Simulation summary

HSE06 run on Ba2Cu2S3O [Fmmm] finished: density of states within about 0.4 eV of the Fermi level = 0.254 states/eV per atom, shear modulus (Hill average) = 19.49 GPa, Young's modulus (Hill average) = 52.75 GPa, highest zone-centre vibration of the computed cell = 398.0 cm⁻¹, Poisson's ratio (Hill average) = 0.354, longitudinal speed of sound in a polycrystal = 4.233 km/s
optB88-vdW run on Zr3AlN [Cmcm], Ta substituting for Zr (14-fold site), 1 in 18 finished: density of states within about 0.4 eV of the Fermi level = 0.626 states/eV per atom